[r2SCAN+D3(BJ)] Bi2Sb2STe5, atomically thin sheet: ionization potential (IP) = 5.27 eV
[DFT-r2SCAN] SrIrZn2 (P63/mmc): density of states N(E) averaged over approximately EF ± 0.4 eV = 0.503 states/eV per atom